Within HSE06@PBE, a 2D sheet of Nb2SeS3Br4 (Cm, #8) (thickness 1 layer) is found to have an ionization potential of 5.90 eV.